Calculated properties

Formula; Symmetry; Case; Method; Remark; Result
AlH₂ + Cl⁻ channel of DEA to gaseous AlH₂Cl; -; -; CCSD(T)//ωB97X-D3(BJ); not checked against measurements; reaction threshold energy from thermochemistry at 0 K 1.62 eV
loss of one I atom from adsorbed SiClI₂ to the surface, forming SiClI* and I*, on Si-terminated Mo₃Si(110); -; -; harmonic transition-state theory on RPBE//rev-vdW-DF2; -; "lg(k_fwd/s⁻¹) at 200 °C 10.4; lg(k_fwd/s⁻¹) at 300 °C 10.8; lg(k_fwd/s⁻¹) at 400 °C 11.1; log10 of the reverse reaction rate per site in s⁻¹ at unit coverages and 300 °C 10.8"
a-SiO₂ terminated by OH at an areal density of 4.1 nm⁻²; -; "band of the O-H stretch of hydrogen-bonded OH bonded to Si (the higher in wavenumber of 2 such; one mode per cell) at the reacting site after the step O-H* + O-Hf(C5H5)(NMe2)2* → (O)2Hf(C5H5)(NMe2)* + HNMe2 (earlier: HfCp(NMe2)3 binds at O-H and loses NMe2 as HNMe2), 1.5 nm² surface cell"; r2SCAN+rVV10; "such values missed their lab check in r2SCAN+rVV10; one small patch, and a learned potential made the glass; the product may have lower forms; rough for a hydrogen-bonded group"; ν_anh (Morse estimate) 3083 cm-1
Cu; Fm-3m; free-standing 5.06 nm thick (110) film, 40 atomic layers, 300 K, current along [1-10], by projection on atomic spheres; r2SCAN; -; "G_layer/G_total (ballistic, layer 19 from the top) 2.5 %; G_layer/G_total (ballistic, layer 20 from the top) 2.5 %"
wurtzite GaN; -; calcium at the gallium position adjacent to lithium at the gallium position, charge -2, Cs symmetry, atom: the defect's Li, with 4 N as neighbours; r2SCAN; "the defect has a further local mode, which wasn't calculated; further local modes may be missing"; "largest principal self-force constant with all other atoms frozen 6.37 eV/Å²; on-site IFC (intermediate axis, other atoms fixed) 6.19 eV/Å²; minimum principal value of the onsite force-constant tensor Φ_ii (all other atoms clamped) 5.02 eV/Å²"
the gas-phase dissociation GeCl2(CO)⁺ → GeCl(CO) + Cl⁺; -; -; ωB97M-V//ωB97X-D3(BJ); not checked against measurements; dissociation energy at 0 K 7.28 eV
polar orthorhombic (Pca21) HfO₂ with Al on 6.25% of the cation sites and compensating vacancies on 1.56% of the O sites; -; (111) film, biaxial strain ε = 0%, one quasi-random cation arrangement in a Hf₃₀Al₂O₆₃ cell; HSE06 on r2SCAN+rVV10 geometries; not checked against measurements; theoretical band gap (counting any defect levels) 5.4 eV
Hf₀.₅Zr₀.₅O₂ in the tetragonal P42/nmc structure with B replacing 12.5% of the cations, charge-balanced by vacancies on 3.12% of the O sites; -; fully relaxed Hf₁₄Zr₁₄B₄O₆₂ supercell, one special quasi-random structure; r2SCAN+rVV10; the tetragonal cell is distorted, and is tetragonal only on average; cell volume normalised by the number of cation sites 32.56 Å^3